Crystal	Symmetry	System	Functional	Remark	Result
tetragonal GaLuO3	I4/mcm	-	GGA-PBEsol	doubtful	direction-averaged hole mass m_h (harmonic mean) 2.140 m_e
NaNbN2	R-3m	+3% biaxial strain in the (0001) plane	GGA-PBEsol	doubtful	direction-averaged hole mass m_h (harmonic mean) 0.299 m_e
tetragonal Au2CdS4Si	I-42m	under 4 GPa pressure	r2SCAN meta-GGA	-	direction-averaged hole mass m_h (harmonic mean) 0.312 m_e
monoclinic NbO5Ta	P2_1/m	under uniaxial strain of +2.4% in the [010] direction, other dimensions fixed	GGA-PBE	doubtful	direction-averaged hole mass m_h (harmonic mean) 2.311 m_e
trigonal ordered SnS1.6Se0.4	P-3m1	P-3m1-ordered, unlike-pair fraction 20%	DFT-LDA	-	direction-averaged hole mass m_h (harmonic mean) 0.546 m_e; energy difference ΔE with respect to the P3m1 ordered configuration 0.074 meV/atom
alpha-mercury(I) molybdate	-	under uniaxial strain of +1.6% in the [001] direction	DFT-LDA	-	direction-averaged hole mass m_h (harmonic mean) 0.529 m_e
trigonal ordered Ga0.5Al0.5N	P3m1	-	GGA-PBE	-	direction-averaged hole mass m_h (harmonic mean) 0.627 m_e
BaSnZrTiO6	F-43m	-	PBE+U	-	direction-averaged hole mass m_h (harmonic mean) 0.871 m_e